DFT results

fluorite-type SiO2 (Fm-3m) by BKS (force field) -> energy relative to the anatase structure 896.8 meV/atom